Sn4Si4C3Ge5 (P1, No. 1) was studied in DFT-PBEsol (remark: doubtful: it relaxed to a cell whose proportions differ from the given one's by over 8%), where its density of states within about 0.4 eV of the Fermi level equals 0.114 states/eV per atom. A substitutional Cs impurity at the Ba site (CsBa) in Ba2SrAu (P4/mmm, No. 123) (1 in 16) was studied in AM05, where its density of states within about 0.4 eV of the Fermi level equals 1.067 states/eV per atom. A substitutional Al impurity at the Zn site (AlZn) (next to 4 Au and 4 Zn) in ZrAuZn2 (F-43m, No. 216) (1 in 16) was studied in DFT-r2SCAN, where its density of states within about 0.4 eV of the Fermi level equals 0.336 states/eV per atom. Hf2CrRh (P4/mmm, No. 123) was studied in DFT-PBEsol, where its density of states within about 0.4 eV of the Fermi level equals 0.806 states/eV per atom, its spin polarisation near the Fermi level equals -32.12 % and its largest spin moment on one atom equals 1.041 μB. Cr5Te6Se2 (C2/m, No. 12) was studied in TASK, where its density of states within about 0.4 eV of the Fermi level equals 0.331 states/eV per atom, its spin polarisation near the Fermi level equals 51.19 % and its largest spin moment on one atom equals 3.631 μB. A neutral Os-on-Si antisite in YOs2Si2 (I4/mmm) (25-atom cell) was studied in r2SCAN+SOC, where its density of states within about 0.4 eV of the Fermi level equals 0.532 states/eV per atom. Mg6GaSn (P4/mmm) was studied in DFT (LDA), where its density of states within about 0.4 eV of the Fermi level equals 0.346 states/eV per atom. Pd5AgAu2 (Cmmm, No. 65) was studied in rVV10, where its density of states within about 0.4 eV of the Fermi level equals 1.178 states/eV per atom. Within DFT-r2SCAN, a neutral interstitial He atom (He_i) in ordered ScTe0.5Se0.5 (P-6m2, No. 187) (36-atom cell) is found to have a density of states within about 0.4 eV of the Fermi level of 0.690 states/eV per atom. A neutral Y-on-Cu antisite (YCu) in Y3CuO (Cmcm, No. 63) (30-atom cell) was studied in DFT-PBEsol, where its density of states within about 0.4 eV of the Fermi level equals 0.796 states/eV per atom. Within DFT-HSE06, a neutral In vacancy (site 1 of 4) in In4Al2N5As (Cm) (36-atom cell) is found to have a density of states within about 0.4 eV of the Fermi level of 0.138 states/eV per atom. Ti5MoC4Si2 (P3m1, No. 156) was studied in MS1, where its density of states within about 0.4 eV of the Fermi level equals 0.298 states/eV per atom. Hf2CoNi3Si4 (P-4m2) was studied in DFT-PBEsol, where its density of states within about 0.4 eV of the Fermi level equals 0.602 states/eV per atom, its spin polarisation near the Fermi level equals 1.32 %, its shear modulus (Hill average) equals 87.26 GPa, its Young's modulus (Hill average) equals 227.0 GPa, its elastic constant C11 equals 271.6 GPa and its elastic constant C12 equals 118.9 GPa. Within DFT-HSE06, a substitutional Mn impurity at the Fe site (MnFe) in ScFe4Ga (F-43m, No. 216) (1 in 16) is found to have a density of states within about 0.4 eV of the Fermi level of 0.407 states/eV per atom, a spin polarisation near the Fermi level of -15.95 %, a net spin moment of the cell of 42.64 μB and a largest spin moment on one atom of 3.731 μB. Within mTASK, Si3Te4 (C2/m) is found to have a density of states within about 0.4 eV of the Fermi level of 0.270 states/eV per atom. Within DFT-PBEsol, a neutral Cu vacancy (8-fold site) in ZrCu5 (P6/mmm) (36-atom cell) is found to have a density of states within about 0.4 eV of the Fermi level of 0.653 states/eV per atom. ZrOsAs (P31m, No. 157) was studied in DFT-HSE06, where its density of states within about 0.4 eV of the Fermi level equals 0.393 states/eV per atom. Within DFT-r2SCAN, Ni substituting for Au in HfAuAg (P4/nmm) (1 in 8) is found to have a density of states within about 0.4 eV of the Fermi level of 0.398 states/eV per atom. Within DFT-HSE06, a neutral Si vacancy defect (VSi) (site 3 of 3) in ordered Si0.5Sn0.5 (P2/m, No. 10) (24-atom cell) is found to have a density of states within about 0.4 eV of the Fermi level of 0.183 states/eV per atom. Within optB88-vdW, HfPdCu (P4/nmm, No. 129) is found to have a density of states within about 0.4 eV of the Fermi level of 0.344 states/eV per atom. Within rev-vdW-DF2, a neutral In-on-Pd antisite (InPd) (site 4 of 5) in MgPd14In (P4/mmm, No. 123) (32-atom cell) is found to have a density of states within about 0.4 eV of the Fermi level of 1.100 states/eV per atom. Within r2SCAN+rVV10, Mg2ZrFeRh4 (P4/mmm, No. 123) is found to have a density of states within about 0.4 eV of the Fermi level of 0.266 states/eV per atom, a spin polarisation near the Fermi level of 2.89 % and a largest spin moment on one atom of 3.498 μB. Hf3S4Te2 (P-3m1, No. 164) was studied in HSE06+D3(BJ), where its density of states within about 0.4 eV of the Fermi level equals 0.143 states/eV per atom. Sc8GeAs5 (I-4, No. 82) was studied in DFT-HSE06, where its density of states within about 0.4 eV of the Fermi level equals 0.769 states/eV per atom.